{"compound": "BaSr₂VF₈", "space_group": "#10", "method": "r²SCAN+U", "C46 [GPa]": 1.6}
{"compound": "Ra₄SrH₁₀", "space_group": "#166", "method": "r²SCAN shifted to the HSE06 gap", "theoretical optical absorption onset relative to E_g [eV]": 0.84, "direct absorption edge (α = 10 μm⁻¹) [eV]": 4.00, "absorption coefficient at 589 nm from direct transitions [per μm]": 0.00, "maximum theoretical PV efficiency for a 0.5-micrometer-thick absorber (direct absorption only) [%]": 3.9}
{"compound": "Zr3Ru4Sn", "space_group": "R-3m", "method": "r²SCAN", "hole effective mass in the ab plane [m_e]": 0.19, "hole effective mass along [001] [m_e]": 0.27}
{"compound": "RbCd2F5", "space_group": "Immm", "method": "r²SCAN shifted to the HSE06 gap", "index of refraction for a-polarized light (589 nm)": 1.55, "refractive index at 589 nm for light polarized along b": 1.56, "index of refraction for c-polarized light (589 nm)": 1.56}
{"compound": "Y4SiAsTe2", "space_group": "P2/m", "method": "r²SCAN+rVV10", "width of the hyperbolic region [eV]": 0.06, "⟨ε_2^inter⟩ (800–2500 nm)": 1.9}
{"compound": "Ni₃PtSi₄", "space_group": "#11", "method": "r²SCAN", "average net Bader charge per Ni atom [e]": -0.42, "average net Bader charge per Pt atom [e]": -1.47, "average net Bader charge per Si atom [e]": 0.68}
{"compound": "CaLaNiO4", "space_group": "I4mm", "method": "r²SCAN+U", "log-log slope of magnetic moment versus volume": 1.39, "bulk modulus (K) [GPa]": 154}
{"compound": "La₄Hf₃O₁₂", "space_group": "#2", "method": "r²SCAN", "volume [Å³/atom]": 14.6}
{"compound": "NiP₂TeO₈", "space_group": "#11", "method": "r²SCAN+U", "magnetic moment per atom [μB/atom]": 0.00}
{"compound": "Ca₂MgWO₆", "space_group": "#12", "method": "r²SCAN", "Ca-site V_zz [×10²¹ V/m²]": -2.62, "Ca-site field-gradient asymmetry parameter": 0.45, "unsigned quadrupole coupling constant (QCC) of Ca [MHz]": 2.58, "highest Ca NQR frequency [MHz]": 0.541, "Mg-site V_zz [×10²¹ V/m²]": -0.44, "Mg-site field-gradient asymmetry parameter": 0.98}
{"compound": "Ca₃Al₈", "space_group": "#71", "method": "r²SCAN", "400–700 nm absorption cross section per volume of a sphere in water in the small-particle limit [μm²/μm³]": 13, "700–1350 nm absorption cross section per volume of a sphere in water in the small-particle limit [μm²/μm³]": 5.4}
{"compound": "CaSn7", "space_group": "Fm-3m", "method": "r²SCAN", "Ca-site V_zz [×10²¹ V/m²]": 0.00}
{"compound": "L12 HfPt₃", "method": "r²SCAN", "compression modulus [GPa]": 252}
{"compound": "C₄H₄BrCsN₂O₃", "space_group": "#14", "method": "r²SCAN+rVV10", "shortest N–H distance [Å]": 1.03, "shortest C–H distance [Å]": 1.09, "shortest C–O distance [Å]": 1.22, "shortest H–Br distance [Å]": 2.28, "shortest Cs–O distance [Å]": 3.06}
{"compound": "HfPd9Sn2", "space_group": "P4/mmm", "method": "r²SCAN", "unscreened Drude plasma energy [eV]": 2.76, "smallest principal Drude plasma energy ħω_p [eV]": 2.52, "plasmonic quality factor −ε_1/ε_2 at 633 nm": 0.03, "opaque-surface solar absorptance α_sol [%]": 39, "daylight transmission at 10 nm thickness [%]": 14, "width of the hyperbolic region [eV]": 0.00}
{"compound": "C₈H₅CrNO₃", "space_group": "#14", "method": "r²SCAN+rVV10", "m_e* [m_e]": 8.60}
{"compound": "Hf₄Mn₇Ge₆", "space_group": "#229", "method": "r²SCAN", "magnetic moment per atom [μB/atom]": 0.77}
{"compound": "Tl₃MnCl₅", "space_group": "#140", "method": "r²SCAN+U+rVV10", "shortest Mn–Cl distance [Å]": 2.36, "shortest Tl–Cl distance [Å]": 3.10}
{"compound": "BaAlF₆", "space_group": "#166", "method": "r²SCAN", "Curie point [K]": 94, "mean-field transition temperature T_MF [K]": 175, "Curie-Weiss temperature θ_CW [K]": 175, "magnon band width [meV]": 933}
{"compound": "C₂₀H₂₀N₂O₆", "space_group": "#2", "method": "r²SCAN+rVV10 shifted to the HSE06 gap", "index of refraction at 589 nm approximately perpendicular to the bc-plane": 1.59, "n at 589 nm along the indicatrix axis 26° from the crystallographic c axis": 1.88, "principal refractive index at 589 nm (33° from b)": 2.15}
{"compound": "K₃TlI₄", "space_group": "#139", "method": "r²SCAN+rVV10", "m_e* [m_e]": 0.42}
{"compound": "RhPd₃Pt₄", "space_group": "#139", "method": "r²SCAN", "lightness (L*)": 90, "CIE 1976 a* coordinate": 0.00, "colour coordinate b*": 4, "C* (CIELAB color)": 4}
{"compound": "FeNiCu₂", "space_group": "#160", "method": "r²SCAN", "worst-axis ρ_0λ [×10⁻¹⁶ Ω m²]": 17.4}
{"compound": "Ca₂In₅Bi₅", "space_group": "#12", "method": "r²SCAN+rVV10", "N(E_F) [per eV per atom]": 0.29}